transition-state theory on HSE06-D3(BJ)//r2SCAN+rVV10 with a CCSD(T) cluster correction run on Si(111), with one OH on each top Si atom, reaction O-H* + SiH3(NiPr2) → O-SiH3* + HNiPr2 (first ligand exchange), 1.15 nm² cell (remark: r2SCAN+rVV10 missed its lab check on barriers) finished: base-10 logarithm of the forward reaction rate constant (s⁻¹) from the adsorbed complex at 100 °C = 5.7, base-10 logarithm of the forward reaction rate constant (s⁻¹) from the adsorbed complex at 200 °C = 7.0, base-10 logarithm of the forward reaction rate constant (s⁻¹) from the adsorbed complex at 300 °C = 7.9, base-10 logarithm of the forward reaction rate constant (s⁻¹) from the adsorbed complex at 400 °C = 8.5
transition-state theory on HSE06-D3(BJ)//r2SCAN+rVV10 run on SiO2 (amorphous, OH coverage 4.1 nm⁻²), reaction O-H* + O-Ta(NtBu)(NMe2)2* → (O)2Ta(NtBu)(NMe2)* + HNMe2 (later ligand exchange; following O-H* + Ta(NtBu)(NMe2)3 → O-Ta(NtBu)(NMe2)2* + HNMe2; the grafted Ta is bonded to one O of the surface), 1.45 nm² cell (remark: r2SCAN+rVV10 missed its lab check on barriers; may be largely strain; one patch of a glass that a learned potential made) finished: base-10 logarithm of the rate constant in s⁻¹ for crossing the activation barrier at 100 °C = 6.0, base-10 logarithm of the rate constant in s⁻¹ for crossing the activation barrier at 200 °C = 7.2, base-10 logarithm of the rate constant in s⁻¹ for crossing the activation barrier at 300 °C = 8.0, base-10 logarithm of the rate constant in s⁻¹ for crossing the activation barrier at 400 °C = 8.6
transition-state theory on HSE06-D3(BJ)//r2SCAN+rVV10 run on β-Si3N4(0001) terminated with 6.0 NH2/nm² and 6.0 NH/nm², etch step (*N)2(*NH)Si(NH2) + HF(g) + H2O(g) → (*N)2(*NH)SiF + H2O(g) + NH3(g) (HF replacing NH2, with H2O as the proton's relay), 1.50 nm² cell (remark: r2SCAN+rVV10 missed its lab check on barriers; a lower path may exist) finished: log10 of the surface reaction rate constant in s⁻¹ at 25 °C, from the adsorbed state = -10.4, log10 of the surface reaction rate constant in s⁻¹ at 250 °C, from the adsorbed state = -0.2, log10 of the surface reaction rate constant in s⁻¹ at 600 °C, from the adsorbed state = 5.3
transition-state theory on rev-vdW-DF2//r2SCAN+rVV10 run on otherwise uncovered Si0.5Ge0.5(001)-2×1, commensurate with the silicon lattice at −2.0% strain, reaction SiH2Cl* → SiH2* + Cl* (decomposition of an adsorbed fragment; the group's Cl moves to a surface Si atom that is three or more bonds from its site, and its Si atom bonds to a surface Si atom that is two bonds from its site) at the two atoms of one dimer (Si-SiH2Cl and Si-Cl), 2.36 nm² cell (remark: r2SCAN+rVV10 missed its lab check on barriers; a state with two lone dangling bonds may have a lower, spin-polarized form; one random arrangement of the alloy; the reference surface relaxed to a lower form) finished: log₁₀ of the first-order rate constant for barrier crossing at 400 °C, in s⁻¹ = 7.9, log₁₀ of the first-order rate constant for barrier crossing at 600 °C, in s⁻¹ = 8.8, log₁₀ of the first-order rate constant for barrier crossing at 800 °C, in s⁻¹ = 9.4, log₁₀ of the first-order rate constant for barrier crossing at 1000 °C, in s⁻¹ = 9.8